DFT results

Task: estimate the HSE06-D3//r2SCAN+rVV10 result for H2O/a-SiO2 with 4.1 surface Si-CH3 groups per nm² (molecularly adsorbed at 0.69 per nm²) (remark: not checked against measurements; one small patch, and a learned potential made the glass).
Answer: E_slab+ads − E_slab − E_ads,free -0.41 eV

Q: What does rev-vdW-DF2//r2SCAN+rVV10 give for CH2 adsorbed on Si(100)-(2×1) with one OH and one H per dimer, all OH on the same side of the row (molecularly adsorbed at 0.85 per nm²) (remark: not checked against measurements; at best metastable, as a reacted form is lower in r2SCAN+rVV10; a bond of the surface opens)?
A: The E_slab+ads − E_slab − E_ads,free is -2.00 eV.